Simulation summary

At the PBEsol level, a neutral N vacancy (site 4 of 6) in W2MoAl3N6 (space group P3m1) (48-atom cell) (remark: doubtful) shows a net spin moment of the cell of 0.000 μB.

According to MVS, the point defect Si_Bi in Bi2Ge3O9 (space group P63/m) (1-in-4 replacement) has a net spin moment of the cell of 1 μB and a largest spin moment on one atom of 0.335 μB.

At the HSE06 level, the point defect Mo_Si in cubic perovskite SrSiO3 (1-in-8 replacement) shows a net spin moment of the cell of 2 μB.

According to TASK, the point defect W_Ta in Ba2AlTaO6 (space group Fm-3m) (1-in-4 replacement) has a net spin moment of the cell of 0.997 μB and a largest spin moment on one atom of 0.853 μB.

At the r²SCAN level, the point defect Sn_As (site 4 of 8) in In5Ga3As8 (space group Pm) (1-in-16 replacement) (remark: doubtful: the moment doesn't fit the electron count, so bands are partly filled on this k-mesh) shows a net spin moment of the cell of 0.630 μB and a largest spin moment on one atom of 0.130 μB.

At the r2SCAN+D3(BJ) level, a neutral Mg-on-S antisite in NaMgSO4F (space group C2/c) (32-atom cell) shows a net spin moment of the cell of 2 μB and a largest spin moment on one atom of 0.640 μB.

According to r²SCAN, the point defect Ca_Y in YGaAl6N8 (space group P-42m) (1-in-4 replacement) has a net spin moment of the cell of 1 μB and a largest spin moment on one atom of 0.128 μB.

At the LDA level, a neutral Mg-on-Si antisite in a sheet of MgSnSi2O6 (30-atom cell) shows a net spin moment of the cell of 2 μB and a largest spin moment on one atom of 0.213 μB.

According to r2SCAN+rVV10, the point defect Pb_Al (site 3 of 5) in Ga2Al5Sb7 (space group R3m) (x_Pb = 20%) (remark: doubtful: the moment doesn't fit the electron count, so bands are partly filled on this k-mesh) has a net spin moment of the cell of 0.560 μB and a largest spin moment on one atom of 0.121 μB.

At the PBEsol level, Nb substituting for Si in wadsleyite (Mg2SiO4) (space group Imma) (1 in 4) shows a net spin moment of the cell of 0.999 μB.

According to LDA, the point defect Ir_W in Ba3W2O9 (space group R-3c) (1-in-4 replacement) has a net spin moment of the cell of 3 μB and a largest spin moment on one atom of 1.381 μB.

At the HSE12 level, the point defect Cr_Cu in MgCu2O3 (space group Pmmn) (1-in-16 replacement) (remark: doubtful) shows a net spin moment of the cell of 1.655 μB.

According to LDA, the point defect P_S in CsCuS (space group Cmcm) (1-in-12 replacement) has a net spin moment of the cell of 1 μB and a largest spin moment on one atom of 0.622 μB.

At the r²SCAN level, C substituting for O (site 3 of 4) in YInO3 (space group P63cm) (1 in 18) shows a net spin moment of the cell of 2 μB.

At the r2SCAN+D4 level, the point defect Li_i^0 in Be3CdZn3S7 (space group R3m) (calculated in a cell of 42 atoms) (remark: doubtful) shows a net spin moment of the cell of 0.000 μB and a largest spin moment on one atom of 0.000 μB.

At the HSE06 level, the point defect Sn_S^0 (next to 3 Pb and 2 Sn) in Pb3SnS4 (space group Amm2) (calculated in a cell of 24 atoms) (remark: doubtful: the moment doesn't fit the electron count, so bands are partly filled on this k-mesh) shows a net spin moment of the cell of 1.25 μB and a largest spin moment on one atom of 0.235 μB.